{"compound": "baddeleyite-type HfO2", "system": "F_O-C_O, charge -1, on the O site with 4 Hf at 2.14 to 2.25 Å and the O site with 3 Hf at 2.04 to 2.14 Å, atom: F with 3 Hf at 2.08 to 2.34 Å, 3 O at 2.54 to 2.68 Å and 1 C at 2.60 Å, part of the defect", "method": "r2SCAN", "F Bader charge q (ground state) [e]": -0.79}